BEEF-vdW on rescaled rev-vdW-DF2 geometries predicts that a layer of H adatoms on Sc-terminated ScSi(010) (axes c < a < b, 10.3 H atoms/nm²) (remark: the same calculation in rev-vdW-DF2 missed its lab check on pure metals) has a mean adsorption energy per H atom (H taken from gaseous ½ H2, negative if exothermic) of -0.01 eV.